Simulation summary

Q: What does r²SCAN+rVV10 give for a tetragonal P4mm BaTiO3(001) ferroelectric capacitor with Au(001) electrodes under short-circuit boundary conditions (17 cation planes thick, ending in TiO2, fcc Au strained to fit the film, abrupt single-domain model) (remark: this method missed its lab check; sensitive to the k-mesh; carriers spilled into the film in r2SCAN+rVV10, so barriers and fields reflect a pinned band edge, not the interface; includes any change in the interface's bonding)?
A: The change in electron Schottky barrier height on polarization reversal (P away from minus toward the electrode) is 0.17 eV, the n-type Schottky barrier shift for P away from the electrode relative to P toward it, rescaled to a thick ferroelectric layer is 0.30 eV and the eff. screening length is 0.038 Å.

Q: What does r²SCAN+rVV10 give for a tetragonal P4mm BaTiO3(001) ferroelectric capacitor with Pt(001) electrodes under short-circuit boundary conditions (17 cation planes thick, ending in BaO, fcc Pt strained to fit the film, abrupt single-domain model) (remark: this method missed its lab check; includes any change in the interface's bonding)?
A: The change in electron Schottky barrier height on polarization reversal (P away from minus toward the electrode) is -0.45 eV, the n-type Schottky barrier shift for P away from the electrode relative to P toward it, rescaled to a thick ferroelectric layer is -0.40 eV and the eff. screening length is -0.051 Å.

Task: estimate the PBEsol with a finer k-mesh on r²SCAN+rVV10 geometries result for a shorted capacitor of polar (Pca21) Hf0.5Zr0.5O2 (001) between TaN(110) electrodes (8 cation planes thick, ordered alloy, rock-salt TaN strained to fit the film, abrupt single-domain model, polarization counted from cubic fluorite) (remark: the same calculation in r2SCAN+rVV10 missed its lab check; includes any change in the interface's bonding).
Answer: change in electron Schottky barrier height on polarization reversal (P away from minus toward the electrode) 0.61 eV

Task: estimate the PBEsol on r²SCAN+rVV10 geometries result for a tetragonal P4mm KNbO3(001) ferroelectric capacitor with Rh(001) electrodes under short-circuit boundary conditions (17 cation planes thick, ending in KO, fcc Rh strained to fit the film, abrupt single-domain model) (remark: the same calculation in r2SCAN+rVV10 missed its lab check; a band edge is near the Fermi level in r2SCAN+rVV10, so carriers may spill into the film; includes any change in the interface's bonding).
Answer: change in electron Schottky barrier height on polarization reversal (P away from minus toward the electrode) 0.56 eV